Simulation summary

[r2SCAN on HSE06 geometries] monoclinic hafnium oxide (P21/c, No. 14), aluminum on the hafnium site neighboring a copper interstitial (Al_Hf–Cu_i), charge +3, spin 1/2, about C1 symmetry, nucleus: Hf with 7 O at 2.01 to 2.31 Å, 2.14 Å from the atom with the most spin: N↑ − N↓ in the atom's Voronoi cell = -0.012 electrons